HSE06 on r2SCAN geometries gives a Zn atom (bonded to 4 O; 3.85 Å from the defect) at an O vacancy holding two H (charge 0; as two H on metals; the missing O was bonded to 2 In, 1 Ga and 1 Zn; nearest metals In at 2.1 Å, Zn at 2.2 Å, Ga at 2.3 Å, In at 2.6 Å and Zn at 3.0 Å) in glassy InGaZnO4 (remark: such values missed their lab check; a learned potential made the glass; the sign means little, as η is near 1) a C_Q (e²qQ/h) of ⁶⁷Zn of -23.2 MHz.